Computed values

Crystal, Case, Method, Remark, Isotropic ⁶⁹Ga hyperfine coupling a [MHz], Axial ⁶⁹Ga hyperfine coupling b (A∥ = a + 2b) [MHz]
monoclinic Ga2O3, "complex of Li in an interstitial position and a Ca atom occupying a Ga lattice site, charge +1, spin 1/2, on the Ga site with 6 O at a mean 2.00 Å, about C1 symmetry, nucleus: Ga with 6 O at 1.94 to 2.07 Å, 4.39 Å from the atom with the most spin", PBEsol on HSE06 geometries, the isotropic part lacks core polarization, -11.9, 0.81
α-GaN, "complex of a Ga vacancy and an In atom occupying a Ga lattice site, charge 0, spin 3/2, about Cs symmetry, nucleus: Ga with 4 N at 1.93 to 1.94 Å, 3.91 Å from the atom with the most spin, mean of 2 alike", DD-PBE0 on HSE06 geometries, the isotropic part lacks core polarization, -30.2, 1.25
ZB GaAs, "complex of an As vacancy and a Zn atom occupying a Ga lattice site, charge +1, spin 1/2, about Cs symmetry, nucleus: Ga with 4 As at 2.45 to 2.47 Å, 4.03 Å from the atom with the most spin, mean of 2 alike", PBEsol on HSE06 geometries, this charge is never the stable one; the isotropic part lacks core polarization, 47.0, 3.85